Simulation summary

r2SCAN on r2SCAN+rVV10 geometries predicts that hexagonal 2H-MoSe2 (P63/mmc) with Mo sites 4.17% occupied by Mn (6.7×10²⁰ dopants/cm³) (bulk layered, fixed cell of the undoped crystal (r2SCAN+rVV10), periodic neutral dopants, C2v site, SOC excluded) (remark: not checked against measurements; another form is close in energy, and other methods may prefer it) has a shift of the conduction band minimum on doping, referenced to the host atomic cores of 0.021 eV, a Bloch spectral weight of the CB edge of 70 %, a projection of the CBM state onto Mn of 0.7 % and a minority-minus-majority spin splitting of the conduction band minimum (CBM) of -0.055 eV. LAK on r2SCAN geometries gives Si_N-doped cubic BN (F-43m) at 6.25% N-site occupancy (5.3×10^21 cm^-3) (periodic impurity array (q = 0), undoped r2SCAN latt. params., site sym. -43m, w/o SOC) (remark: not checked against measurements; another form is close in energy, and other methods may prefer it; its carriers are neither clearly free nor bound) a shift of the conduction band minimum on doping, referenced to the host atomic cores of -0.019 eV, a Bloch spectral weight of the CB edge of 95 %, a projection of the CBM state onto Si of 8.1 % and a minority-minus-majority spin splitting of the conduction band minimum (CBM) of 0.077 eV. r²SCAN predicts that heavily doped InGaZnO4 (R3m) in which 1.4×10²¹ manganese atoms per cm³ replace 11.1% of the gallium atoms (crystalline, separate Ga and Zn layers, periodic dopants (q = 0), undoped r2SCAN cell, w/o SOC) (remark: not checked against measurements) has a shift of the conduction band minimum on doping, referenced to the host atomic cores of 0.101 eV, a Bloch spectral weight of the CB edge of 98 %, a projection of the CBM state onto Mn of 1.3 % and a minority-minus-majority spin splitting of the conduction band minimum (CBM) of 0.031 eV. HSE06 on r2SCAN geometries predicts that Si:Cd (Fd-3m, [Cd] = 7.7×10²⁰ cm⁻³, 1.56% of Si sites) (neutral dopants arranged periodically, fixed undoped r2SCAN cell, without spin-orbit interaction) (remark: not checked against measurements; its carriers are neither clearly free nor bound) has a shift of the conduction band minimum on doping, referenced to the host atomic cores of 0.070 eV, a Bloch spectral weight of the CB edge of 97 %, a projection of the CBM state onto Cd of 1.5 % and a minority-minus-majority spin splitting of the conduction band minimum (CBM) of 0.016 eV. HSE06 on r2SCAN geometries gives SiGe:Cd (F-43m, N_Cd = 7.3×10²⁰ cm⁻³, 3.12% of Ge sites) (ordered alloy, periodic dopants in charge state q = 0, undoped lattice parameters from r2SCAN, w/o SOC) (remark: not checked against measurements; its carriers are neither clearly free nor bound) a shift of the conduction band minimum on doping, referenced to the host atomic cores of 0.073 eV, a Bloch spectral weight of the CB edge of 97 % and a projection of the CBM state onto Cd of 1.1 %. TASK on r2SCAN+rVV10 geometries gives 2H-WSe2 (P63/mmc) with Ge on 2.08% of the Se sites (6.7×10²⁰ cm⁻³) (bulk layered crystal, periodic array of neutral dopants, at the undoped r2SCAN+rVV10 lattice, no spin-orbit coupling) (remark: not checked against measurements) a shift of the conduction band minimum on doping, referenced to the host atomic cores of 0.012 eV, a Bloch spectral weight of the CB edge of 96 % and a projection of the CBM state onto Ge of 0.2 %. TASK on r2SCAN+rVV10 geometries predicts that hexagonal 2H-MoS2 (P63/mmc) with S sites 2.08% occupied by Si (7.7×10²⁰ dopants/cm³) (ordered uncharged dopants in a bulk layered crystal, r2SCAN+rVV10-optimized lattice of the undoped material, spin-orbit effects ignored) (remark: not checked against measurements) has a shift of the conduction band minimum on doping, referenced to the host atomic cores of 0.004 eV, a Bloch spectral weight of the CB edge of 94 % and a projection of the CBM state onto Si of 0.1 %. HSE06 on r2SCAN geometries predicts that indium-doped diamond (Fd-3m, 1.56% of C sites substituted, 2.8×10²¹ cm⁻³) (neutral dopants arranged periodically, fixed undoped r2SCAN cell, without spin-orbit interaction) (remark: not checked against measurements) has a shift of the conduction band minimum on doping, referenced to the host atomic cores of 0.048 eV, a Bloch spectral weight of the CB edge of 89 %, a projection of the CBM state onto In of 3.7 % and a minority-minus-majority spin splitting of the conduction band minimum (CBM) of 0.018 eV. HSE06 on r2SCAN+rVV10 geometries gives hexagonal 2H-MoSe2 (P63/mmc) with Mo sites 4.17% occupied by Ti (6.7×10²⁰ dopants/cm³) (ordered uncharged dopants in a bulk layered crystal, r2SCAN+rVV10-optimized lattice of the undoped material, spin-orbit effects ignored) (remark: not checked against measurements; its carriers are neither clearly free nor bound) a shift of the conduction band minimum on doping, referenced to the host atomic cores of 0.055 eV, a Bloch spectral weight of the CB edge of 97 % and a projection of the CBM state onto Ti of 0.4 %. HSE06 on r2SCAN+rVV10 geometries predicts that 2H-MoTe2 (P63/mmc) with 12.5% of the Mo atoms replaced by V (1.6×10²¹ cm⁻³) (ordered uncharged dopants in a bulk layered crystal, r2SCAN+rVV10-optimized lattice of the undoped material, spin-orbit effects ignored) (remark: not checked against measurements) has a shift of the conduction band minimum on doping, referenced to the host atomic cores of 0.053 eV, a Bloch spectral weight of the CB edge of 86 %, a projection of the CBM state onto V of 12 % and a minority-minus-majority spin splitting of the conduction band minimum (CBM) of 0.192 eV. TASK on r2SCAN geometries predicts that cubic In2O3 (Ia-3) doped with 1.9×10²¹ cm⁻³ P (6.25% of the In sites) (ordered array of neutral impurities, 6 nearest-neighbor O, pure host's r2SCAN lattice, local symmetry 2, spin-orbit coupling neglected) (remark: not checked against measurements; the host is distorted throughout the cell) has a shift of the conduction band minimum on doping, referenced to the host atomic cores of -0.378 eV, a Bloch spectral weight of the CB edge of 84 % and a projection of the CBM state onto P of 1.2 %.